Computed values

Task: estimate the PBEsol result for a mercury-on-aluminum substitution (next to 3 Ni) in NiCuAl₄ (P3m1, No. 156) (on 1 of 16 sublattice sites).
Answer: substitution energy 0.9 eV